First-principles data

| Compound | Space group | Case | Method | Work function Φ [eV] |
|---|---|---|---|---|
| tetragonal SrIr4Ga2Ge4 (001) | I-42m | 8.9 Å thick film | r2SCAN | 4.7 |